Simulation summary

Compound, Space group, Method, Remark, Energy of mixing from MgCd2SSe2 and MgCd2STe2 in the Immm structure [meV/atom]
Cd4Mg2S2Te3Se, "C2, No. 5", PET-OMat-S (machine-learned potential), doubtful: the cell and its end members may not have kept one structure, 3.504
Cd2MgSTeSe, "C2/c, No. 15", DFT (LDA), doubtful: the cell and its end members may not have kept one structure, 10.08